Simulation summary

Task: estimate the r2SCAN+U shifted to the HSE06 gap result for NiTiO3 (P1).
Answer: refractive index at 589 nm (at 33° from b) 2.27, refractive index at 589 nm (at 37° from a) 2.37 and refractive index at 589 nm (at 40° from c) 2.38

Task: estimate the DFT (r2SCAN) result for Cu2AgAu9 (P4/mmm).
Answer: electrons per atom (filled shells, Cu 3d) 9.8, band centre from the Fermi level (filled shells, Cu 3d) -2.28 eV, electrons per atom (filled shells, Ag 4d) 9.9, band centre from the Fermi level (filled shells, Ag 4d) -4.59 eV, electrons per atom (filled shells, Au 5d) 9.8 and band centre from the Fermi level (filled shells, Au 5d) -4.53 eV

Task: estimate the DFT (r2SCAN) result for Sc6Ni2Ag (Immm).
Answer: interband ε2 (0.5 eV) 65, interband ε2 (0.75 eV) 45, interband ε2 (1 eV) 38, interband ε2 (1.25 eV) 33, interband ε2 (1.5 eV) 27 and interband ε2 (2 eV) 16

Task: estimate the DFT (r2SCAN) result for Cd2PaNpO8 (Cmmm).
Answer: electrons per atom (filled shells, Np 6d) 1.7, band centre from the valence band top (filled shells, Np 6d) -3.61 eV, electrons per atom (filled shells, Np 5f) 3.5, band centre from the valence band top (filled shells, Np 5f) -2.27 eV, electrons per atom (filled shells, O 2p) 4.6 and band centre from the valence band top (filled shells, O 2p) -2.32 eV

Q: What does DFT (r2SCAN) give for HfMoMn (Imma) (remark: metallic, and in good metals electrons carry most of the heat)?
A: The bulk over shear modulus is 2.24, the longitudinal sound speed is 4.86 km/s, the transverse sound speed is 2.57 km/s, the mean sound speed is 2.87 km/s, the Debye temperature is 336 K and the minimum lattice thermal conductivity is 0.86 W/(m K).

Q: What does r2SCAN+rVV10 give for Ba2MnHfTe5 (Cmc21)?
A: The distance to the next valence band of its spin is 0.03 eV.

Task: estimate the DFT (r2SCAN) result for ordered TaW0.25Mo0.75 (Pmmm).
Answer: interband ε2 (0.5 eV) 44, interband ε2 (0.75 eV) 30, interband ε2 (1 eV) 26, interband ε2 (1.25 eV) 27, interband ε2 (1.5 eV) 22 and interband ε2 (2 eV) 15

Q: What does DFT (r2SCAN) give for RuRhP (Pnma)?
A: The formation energy is -0.57 eV/atom.

Task: estimate the hybrid DFT (HSE06) result for Rb2AgLuCl6 (Fm-3m).
Answer: computed least direct gap 5.68 eV and computed band gap with spin-orbit coupling 5.07 eV

Task: estimate the DFT (r2SCAN) result for TiRuRhSn (F-43m).
Answer: nearest neighbours (Ru–Sn) 2.72 Å, nearest neighbours (Ti–Rh) 2.72 Å and nearest neighbours (Ti–Ru) 2.72 Å

Q: What does DFT (r2SCAN) give for SrAuZnGa2 (I-4m2)?
A: The states at the Fermi level per eV per atom of its element (Sr 4d) is 0.51, the states at the Fermi level per eV per atom of its element (Au 5d) is 0.12, the states at the Fermi level per eV per atom of its element (Zn 3d) is 0.014, the states at the Fermi level per eV per atom of its element (Ga 4s) is 0.052 and the states at the Fermi level per eV per atom of its element (Ga 4p) is 0.54.

Task: estimate the r2SCAN+rVV10 result for Na2Ag2ThSe4 (C2/m).
Answer: field gradient Vzz (Na) 0.65 ×10²¹ V/m², field gradient's asymmetry (Na) 0.12, quadrupole coupling size (Na) 1.63 MHz, highest NQR line (Na) 0.818 MHz, field gradient Vzz (Ag) 1.25 ×10²¹ V/m² and field gradient's asymmetry (Ag) 0.62

Task: estimate the hybrid DFT (HSE06) result for NdBi2O4Br (P4/mmm) (remark: 4f levels left out).
Answer: computed least direct gap 2.81 eV, computed band gap with spin-orbit coupling 1.97 eV and computed least direct gap with spin-orbit coupling 2.67 eV

Q: What does r2SCAN+rVV10 give for AgSnSe (P21/c)?
A: The colour CIELAB (L*) is 71, the colour CIELAB (a*) is 0.00, the colour CIELAB (b*) is -3 and the colour CIELAB (C*) is 3.

Task: estimate the r2SCAN+rVV10 result for Rb8Zr6GeBr20 (Fm-3m).
Answer: mean Bader charge (Rb) 0.85 e, mean Bader charge (Zr) 1.74 e, mean Bader charge (Ge) -2.29 e and mean Bader charge (Br) -0.75 e

Task: estimate the DFT (r2SCAN) result for CuRhSe2 (P21/m).
Answer: volume 20.8 Å³/atom